Calculations on the point defect Rh_Al in cubic AlP with DD-RSH-CAM yield a Rh–P nearest-neighbour bond length for charge -1 of 2.37 Å and an off-center displacement of Rh (charge state -1) of 0.02 Å.